- hcp ruthenium(112̄0) surface, 6.8 Å film: PBE mean nearest-neighbour distance 2.583 angstrom, film thickness t from the outermost nuclear positions 5.206 angstrom, minimum interatomic distance 2.577 angstrom
- Cs₂PtC₂(112̄0) surface (space group P3̄m1, trigonal), 11.2 Å film: PBEsol mean nearest-neighbour distance 2.136 angstrom, film thickness t from the outermost nuclear positions 8.664 angstrom, minimum interatomic distance 1.275 angstrom